{"compound": "orthorhombic Mn2Ba2O5", "space_group": "Ama2, #40", "method": "r²SCAN", "altermagnetic (AM) stabilisation energy ΔE = min(E_non-AM) − min(E_AM) [meV per magnetic atom]": -14.0}
{"compound": "monoclinic MoPO4·H2O", "space_group": "C2/c, #15", "method": "r²SCAN", "altermagnetic (AM) stabilisation energy ΔE = min(E_non-AM) − min(E_AM) [meV per magnetic atom]": -1.2}